Relaxed structures from a DFT study of the aqueous equilibrium [Co(C4H5O6)(H2O)4]²⁺ ⇌ [Co(C4H4O6)(H2O)4]⁺ + H⁺; ligand, in any protonation state: L-tartrate

They can include metastable forms and fragments. Learned potentials proposed many of the starting structures.

A dissolved species (4 C, 1 Co, 13 H and 10 O atoms, charge +2, singlet), relaxed in B3LYP-D4 in a continuum of water:
28
pbc="F F F"
Co -0.022 0.851 -1.139
O 1.151 1.478 0.158
C 1.586 0.611 1.029
O 2.327 0.9 1.954
C 1.095 -0.829 0.827
O 0.307 -0.876 -0.388
C 0.229 -1.302 1.995
O -0.929 -0.492 2.137
C -0.185 -2.769 1.798
O -1.478 -3.018 1.922
O 0.621 -3.642 1.56
H 1.967 -1.486 0.716
H 0.846 -1.266 2.907
O -1.216 0.103 -2.481
O -0.276 2.612 -1.84
O 1.438 0.572 -2.364
O -1.537 1.035 0.018
H 0.677 -1.509 -1.031
H -0.917 -0.025 2.988
H -1.953 -2.177 2.098
H -2.153 0.294 -2.292
H -1.055 0.409 -3.392
H 0.111 3.302 -1.268
H -1.212 2.858 -1.969
H 1.376 1.145 -3.152
H 2.301 0.777 -1.956
H -1.442 0.489 0.85
H -1.656 1.955 0.316

A dissolved species (4 C, 1 Co, 15 H and 11 O atoms, charge +2, singlet), relaxed in B3LYP-D4 in a continuum of water:
31
pbc="F F F"
Co 0.039 0.408 -1.945
O 0.655 -0.863 4.767
C -0.21 -0.719 3.927
O -1.461 -1.135 4.065
C 0.069 -0.016 2.598
O -1.083 0.153 1.787
C 1.121 -0.838 1.812
O 0.726 -2.17 1.615
C 1.369 -0.074 0.508
O 0.733 -0.562 -0.501
O 2.038 0.966 0.511
H 0.517 0.959 2.854
H 2.049 -0.842 2.398
O 1.314 -0.334 -3.18
O -1.07 -1.138 -2.254
O -1.226 1.204 -0.745
O -0.786 1.355 -3.425
O 1.219 1.89 -1.73
H -1.577 -1.557 4.939
H -1.747 0.675 2.266
H 0.005 -2.198 0.964
H 2.208 0.041 -3.069
H 1.411 -1.3 -3.089
H -1.975 -0.938 -2.557
H -1.165 -1.664 -1.437
H -1.174 0.812 0.173
H -2.149 1.089 -1.034
H -1.76 1.332 -3.438
H -0.497 1.003 -4.287
H 1.685 1.737 -0.843
H 0.721 2.723 -1.651

A dissolved species (4 C, 1 Co, 15 H and 11 O atoms, charge +2, singlet), relaxed in B3LYP-D4 in a continuum of water:
31
pbc="F F F"
Co 1.558 -0.871 -0.804
O -3.494 2.473 2.351
C -3.325 1.736 1.401
O -4.291 1.051 0.805
C -1.946 1.535 0.772
O -1.953 0.685 -0.365
C -0.993 0.936 1.836
O -1.486 -0.256 2.39
C 0.364 0.772 1.147
O 0.598 -0.431 0.746
O 1.076 1.761 0.93
H -1.578 2.541 0.51
H -0.89 1.67 2.646
O 0.282 0.121 -1.835
O 0.461 -2.451 -0.973
O 2.51 -1.442 -2.393
O 2.658 0.688 -0.77
O 2.795 -1.893 0.249
H 0.707 -3.131 -0.318
H 2.728 -0.71 -2.998
H -0.561 0.312 -1.332
H 3.679 -1.968 -0.156
H 3.553 0.506 -0.431
H -2.58 1.021 -1.026
H -1.411 -0.969 1.735
H 0.023 -0.337 -2.655
H 2.012 -2.093 -2.921
H 2.209 1.299 -0.097
H -0.485 -2.265 -0.823
H 2.929 -1.528 1.144
H -5.148 1.238 1.236

A dissolved species (4 C, 1 Co, 15 H and 11 O atoms, charge +2, singlet), relaxed in B3LYP-D4 in a continuum of water:
31
pbc="F F F"
Co -1.398 -0.859 0.088
O 2.809 0.512 -1.872
C 2.533 0.272 -0.711
O 2.587 -0.954 -0.19
C 2.165 1.374 0.279
O 1.651 0.891 1.506
C 1.134 2.364 -0.308
O 1.546 2.968 -1.509
C -0.248 1.686 -0.44
O -0.186 0.404 -0.583
O -1.286 2.352 -0.36
H 3.098 1.938 0.447
H 1.001 3.167 0.431
O -2.082 -1.292 -1.656
O -2.59 -2.194 0.851
O -0.723 -0.42 1.829
O -2.833 0.392 0.248
O -0.01 -2.16 -0.194
H 2.945 -1.573 -0.858
H 2.374 0.622 2.094
H 1.913 2.279 -2.095
H -1.369 -1.469 -2.298
H -2.622 -0.576 -2.039
H -2.185 -2.813 1.487
H -2.999 -2.749 0.162
H -0.636 -1.188 2.421
H 0.187 -0.012 1.752
H -3.154 0.45 1.166
H -2.444 1.295 0.015
H 0.884 -1.773 -0.058
H -0.064 -2.937 0.392

A dissolved species (4 C, 1 Co, 15 H and 11 O atoms, charge +2, singlet), relaxed in B3LYP-D4 in a continuum of water:
31
pbc="F F F"
Co 1.605 -0.866 -0.687
O -3.648 2.401 2.299
C -3.407 1.723 1.32
O -4.324 1.076 0.616
C -1.982 1.552 0.792
O -1.907 0.834 -0.43
C -1.146 0.811 1.865
O -1.72 -0.413 2.246
C 0.262 0.668 1.282
O 0.491 -0.494 0.776
O 1.021 1.644 1.234
H -1.569 2.568 0.679
H -1.096 1.453 2.754
O 0.312 -0.017 -1.816
O 0.702 -2.568 -0.75
O 2.584 -1.401 -2.273
O 2.604 0.75 -0.56
O 2.907 -1.666 0.485
H -0.159 -2.525 -0.292
H 3.468 -1.764 -2.078
H -0.493 0.286 -1.307
H 2.997 -2.628 0.352
H 2.554 1.268 -1.383
H -2.415 1.3 -1.114
H -1.593 -1.062 1.533
H -0.016 -0.61 -2.516
H 2.728 -0.678 -2.911
H 2.132 1.294 0.156
H 0.518 -2.884 -1.654
H 3.8 -1.288 0.383
H -5.21 1.235 0.997

A dissolved species (4 C, 1 Co, 13 H and 10 O atoms, charge +2, singlet), relaxed in B3LYP-D4 in a continuum of water:
28
pbc="F F F"
Co -0.477 0.289 -1.238
O -0.347 0.086 3.646
C -0.714 0.131 2.381
O -1.797 -0.283 1.989
C 0.341 0.77 1.464
O -0.204 1.283 0.304
C 1.54 -0.19 1.18
O 2.197 -0.653 2.326
C 1.092 -1.393 0.371
O 0.317 -1.312 -0.595
O 1.55 -2.553 0.714
H 0.781 1.604 2.039
H 2.219 0.376 0.521
O -2.177 -0.279 -0.589
O -1.32 1.877 -1.97
O -0.762 -0.635 -2.959
O 1.233 0.89 -1.912
H -2.398 -1.183 -0.875
H -0.587 -1.592 -2.908
H -1.264 1.945 -2.941
H 1.242 0.988 -2.882
H 3.047 -0.197 2.429
H -2.124 -0.297 0.417
H -1.664 -0.546 -3.314
H 1.466 1.762 -1.545
H -1.037 -0.345 4.189
H -2.271 1.9 -1.757
H 2.118 -2.441 1.514

A dissolved species (4 C, 1 Co, 15 H and 11 O atoms, charge +2, singlet), relaxed in B3LYP-D4 in a continuum of water:
31
pbc="F F F"
Co 1.463 -0.954 -0.755
O -3.357 2.76 2.556
C -3.182 2.038 1.596
O -4.18 1.367 1.041
C -1.797 1.834 0.972
O -1.883 1.149 -0.274
C -0.929 1.018 1.961
O -1.567 -0.154 2.401
C 0.399 0.755 1.247
O 0.487 -0.432 0.757
O 1.219 1.669 1.097
H -1.342 2.827 0.843
H -0.74 1.651 2.838
O 0.115 -0.101 -1.823
O 0.476 -2.607 -0.652
O 2.382 -1.574 -2.348
O 2.545 0.612 -0.811
O 2.82 -1.735 0.363
H 0.225 -2.976 -1.519
H 1.836 -1.585 -3.156
H -0.602 0.287 -1.256
H 2.741 -2.704 0.431
H 2.436 1.086 -1.655
H -2.151 1.779 -0.964
H -1.538 -0.82 1.693
H -0.329 -0.716 -2.436
H 2.741 -2.476 -2.258
H 2.184 1.217 -0.081
H -0.352 -2.497 -0.148
H 3.726 -1.552 0.051
H -3.846 0.835 0.289

A dissolved species (4 C, 1 Co, 15 H and 11 O atoms, charge +2, singlet), relaxed in B3LYP-D4 in a continuum of water:
31
pbc="F F F"
Co 0.098 0.361 -1.925
O 0.625 -0.816 4.819
C -0.232 -0.662 3.972
O -1.496 -1.036 4.113
C 0.072 0.01 2.633
O -1.071 0.185 1.81
C 1.115 -0.845 1.872
O 0.699 -2.175 1.697
C 1.387 -0.109 0.557
O 0.747 -0.598 -0.448
O 2.076 0.919 0.549
H 0.536 0.981 2.873
H 2.038 -0.854 2.466
O 1.472 -0.391 -3.043
O -0.988 -1.194 -2.271
O -1.204 1.144 -0.756
O -0.677 1.272 -3.454
O 1.253 1.857 -1.683
H -1.628 -1.437 4.995
H -1.724 0.737 2.271
H -0.02 -2.204 1.045
H 1.843 0.251 -3.676
H 1.155 -1.147 -3.571
H -1.897 -0.993 -2.559
H -1.068 -1.749 -1.472
H -1.143 0.783 0.174
H -2.12 0.98 -1.046
H -1.565 1.646 -3.308
H -0.75 0.711 -4.248
H 1.725 1.692 -0.802
H 0.744 2.682 -1.583

A dissolved species (4 C, 1 Co, 15 H and 11 O atoms, charge +2, quintet), relaxed in B3LYP-D4 in a continuum of water:
31
pbc="F F F"
Co 1.692 0.065 0.708
O -0.234 0.932 0.507
C -0.932 1.121 -0.487
O -0.479 1.181 -1.711
C -2.444 1.29 -0.379
O -2.89 1.181 0.941
C -3.191 0.328 -1.357
O -3.219 0.716 -2.641
C -2.786 -1.157 -1.176
O -3.317 -1.951 -2.078
O -2.055 -1.508 -0.271
H -2.684 2.306 -0.73
H -4.265 0.347 -1.024
O 3.595 -0.81 0.901
O 0.803 -1.738 0.045
O 1.216 -0.182 2.74
O 2.54 1.947 1.098
O 2.069 0.432 -1.408
H 0.505 0.996 -1.738
H -2.576 0.347 1.328
H -3.045 -2.878 -1.923
H 3.972 -0.835 1.796
H 3.696 -1.71 0.549
H 1.043 -2.536 0.542
H -0.174 -1.734 -0.002
H 1.939 -0.461 3.326
H 0.471 -0.773 2.939
H 3.508 1.983 1.166
H 2.202 2.419 1.877
H 2.249 -0.368 -1.933
H 2.791 1.053 -1.608

A dissolved species (4 C, 1 Co, 13 H and 10 O atoms, charge +2, quintet), relaxed in B3LYP-D4 in a continuum of water:
28
pbc="F F F"
Co -1.794 -0.199 0.468
O -1.055 1.779 0.305
C 0.019 1.974 -0.261
O 0.557 3.146 -0.425
C 0.825 0.817 -0.825
O -0.042 -0.307 -0.752
C 2.133 0.646 -0.03
O 1.809 0.47 1.334
C 2.951 -0.532 -0.582
O 2.329 -1.697 -0.391
O 4.019 -0.409 -1.135
H 1.08 1.038 -1.874
H 2.736 1.552 -0.184
O -2.716 0.03 -1.411
O -0.584 -0.484 2.099
O -1.935 -2.231 0.257
O -3.278 0.247 1.332
H 0.01 3.854 -0.027
H 0.457 -1.149 -0.745
H 2.6 0.564 1.89
H 2.846 -2.437 -0.768
H -3.497 -0.534 -1.546
H -2.116 -0.168 -2.15
H 0.356 -0.216 1.936
H -0.563 -1.379 2.476
H -2.039 -2.55 -0.657
H -1.23 -2.77 0.655
H -3.877 0.946 1.01

A dissolved species (4 C, 1 Co, 15 H and 11 O atoms, charge +2, quintet), relaxed in B3LYP-D4 in a continuum of water:
31
pbc="F F F"
Co -0.579 -1.872 1.023
O -0.43 -0.818 -0.801
C 0.532 -0.37 -1.419
O 1.625 -1.067 -1.57
C 0.503 1.041 -2.008
O 1.781 1.44 -2.43
C -0.146 1.983 -0.97
O 0.567 1.932 0.246
C -0.192 3.424 -1.48
O 0.471 4.294 -0.956
O -0.976 3.693 -2.513
H -0.142 0.986 -2.901
H -1.181 1.643 -0.806
O 1.186 -2.864 0.694
O -0.521 -2.562 3.013
O 0.533 -0.294 1.849
O -1.626 -3.19 0.43
O -2.186 -0.596 1.398
H -2.207 0.177 0.807
H -2.595 -3.118 0.511
H 1.758 -2.998 1.47
H 0.544 0.556 1.341
H -0.605 -1.855 3.676
H 1.005 2.79 0.4
H 2.32 1.716 -1.668
H -2.218 -0.24 2.303
H 1.749 -2.496 -0.013
H -1.506 2.931 -2.811
H 1.462 -0.516 2.025
H -1.222 -3.202 3.222
H 2.298 -0.55 -2.065

A dissolved species (4 C, 1 Co, 15 H and 11 O atoms, charge +2, quintet), relaxed in B3LYP-D4 in a continuum of water:
31
pbc="F F F"
Co 0.633 -0.613 1.608
O -0.983 -0.895 0.194
C -1.554 -0.481 -0.802
O -2.796 -0.044 -0.793
C -0.947 -0.477 -2.204
O 0.426 -0.781 -2.172
C -1.176 0.851 -2.975
O -2.407 1.02 -3.482
C -0.662 2.105 -2.222
O -0.88 3.219 -2.885
O -0.117 2.023 -1.142
H -1.501 -1.241 -2.772
H -0.497 0.798 -3.869
O 2.166 -0.335 3.053
O 1.94 -0.29 0.015
O 1.042 -2.683 1.6
O -0.718 -0.957 3.192
O 0.012 1.401 1.59
H -3.169 -0.074 0.11
H 0.559 -1.719 -2.379
H -0.547 3.989 -2.381
H 3.069 -0.297 2.698
H 2.077 0.452 3.616
H 1.448 -0.42 -0.834
H 2.704 -0.886 -0.02
H 1.416 -3.036 0.777
H 1.616 -3.009 2.312
H -1.374 -0.257 3.343
H -0.32 -1.136 4.059
H 0.57 2.019 2.089
H -0.034 1.752 0.678

A dissolved species with 12 outer waters (4 C, 1 Co, 37 H and 22 O atoms, charge +2, singlet), relaxed in B3LYP-D4 in a continuum of water:
64
pbc="F F F"
Co 0.038 0.232 -0.337
O 1.124 0.653 1.115
C 1.66 -0.338 1.741
O 2.482 -0.186 2.647
C 1.191 -1.723 1.297
O 0.364 -1.58 0.145
C 0.376 -2.408 2.413
O -0.84 -1.736 2.651
C 0.078 -3.852 2.004
O -1.211 -4.162 1.908
O 0.946 -4.662 1.762
H 2.077 -2.331 1.06
H 0.998 -2.453 3.322
O -1.061 -0.16 -1.873
O -0.259 2.098 -0.698
O 1.625 0.217 -1.41
O -1.508 0.166 0.825
H 0.586 -2.289 -0.633
H -0.741 -1.06 3.389
H -1.742 -3.375 2.166
H -2.022 -0.282 -1.671
H -0.76 -0.864 -2.509
H 0.117 2.678 0.025
H -1.244 2.316 -0.766
H 1.505 0.3 -2.396
H 2.245 0.963 -1.139
H -1.386 -0.614 1.429
H -1.513 0.961 1.441
O -1.343 2.159 2.549
H -0.644 2.766 2.202
H -2.119 2.711 2.731
O -2.812 2.644 -0.924
H -2.996 3.15 -1.73
H -3.253 1.776 -1.054
O 0.364 2.911 -3.349
H -0.494 3.175 -3.715
H 0.175 2.661 -2.419
O -1.167 -5.057 -0.978
H -1.434 -4.844 -0.066
H -1.974 -4.95 -1.504
O 0.787 -3.256 -1.605
H 0.081 -3.933 -1.437
H 0.545 -2.815 -2.454
O -0.025 -1.758 -3.739
H 0.512 -0.999 -4.073
H -0.576 -2.06 -4.477
O -0.571 0.219 4.374
H -1.168 0.22 5.137
H -0.854 0.981 3.815
O 1.392 0.531 -4.07
H 0.993 1.437 -3.976
H 2.244 0.65 -4.515
O 0.664 3.572 1.338
H 0.682 4.539 1.281
H 1.564 3.289 1.634
O 3.307 2.135 -0.73
H 3.045 2.974 -1.139
H 3.29 2.307 0.24
O 3.129 2.538 2.027
H 2.994 1.642 2.408
H 3.823 2.961 2.554
O -3.596 -0.031 -1.009
H -4.396 -0.563 -1.142
H -3.297 -0.189 -0.094

A dissolved species with 12 outer waters (4 C, 1 Co, 39 H and 23 O atoms, charge +2, singlet), relaxed in B3LYP-D4 in a continuum of water:
67
pbc="F F F"
Co 1.212 -0.544 -0.402
O -3.537 2.887 3.237
C -3.381 2.297 2.179
O -4.351 1.77 1.469
C -1.982 2.115 1.582
O -1.992 1.601 0.264
C -1.169 1.177 2.506
O -1.847 -0.031 2.784
C 0.183 0.949 1.82
O 0.218 -0.141 1.149
O 1.071 1.811 1.88
H -1.5 3.106 1.605
H -1.008 1.69 3.462
O 0.079 0.686 -1.397
O -0.056 -1.979 -0.681
O 2.133 -1.101 -1.99
O 2.418 0.913 -0.175
O 2.3 -1.737 0.61
H 0.021 -2.632 0.068
H 2.694 -0.394 -2.42
H -0.585 1.093 -0.786
H 3.202 -1.916 0.231
H 3.405 0.701 -0.218
H -2.445 2.246 -0.348
H -1.94 -0.54 1.961
H -0.473 0.263 -2.12
H 1.516 -1.447 -2.706
H 2.182 1.364 0.679
H -0.991 -1.634 -0.629
H 2.416 -1.452 1.573
H -5.255 1.925 1.905
O 4.761 -2.314 -0.333
H 4.771 -2.858 -1.137
H 5.339 -2.774 0.297
O -6.717 2.182 2.508
H -6.724 2.101 3.476
H -7.382 1.546 2.199
O 0.564 -1.954 -3.931
H 0.39 -2.906 -3.876
H -0.294 -1.518 -3.722
O 3.634 0.802 -3.119
H 2.974 1.543 -3.109
H 3.881 0.666 -4.046
O 4.929 0.441 -0.672
H 5.01 -0.534 -0.582
H 4.717 0.587 -1.619
O 2.453 -1.087 3.141
H 3.108 -1.604 3.633
H 1.57 -1.408 3.464
O -0.028 -2.052 3.784
H -0.668 -1.348 3.552
H -0.05 -2.661 3.015
O -2.553 -0.952 -0.633
H -3.303 -1.418 -0.235
H -2.509 -0.063 -0.209
O 0.261 -3.625 1.429
H 0.007 -4.56 1.369
H 1.233 -3.613 1.388
O -3.157 3.342 -1.37
H -4.059 3.084 -1.622
H -2.683 3.438 -2.211
O -1.582 -0.445 -3.124
H -2.086 0.137 -3.713
H -2.188 -0.7 -2.39
O 1.641 2.617 -2.796
H 1.146 2.853 -3.595
H 1.052 2.009 -2.3
